First-principles data

We ran HSE06 on r2SCAN+rVV10 geometries on tetragonal HfO2:La,P (P42/nmc, 6.25% La and 6.25% P relative to all cations) (fully relaxed, single Hf28La2P2O64 SQS) (remark: the same calculation in r2SCAN+rVV10 missed its lab check; the polar phase is strongly distorted; the tetragonal cell is distorted, and is tetragonal only on average) and found that its energy referenced to the polar Pca21 structure is -80.4 meV per formula unit.